MgMnO3 (R3c) by HSE06 => V/N 9 Å^3/atom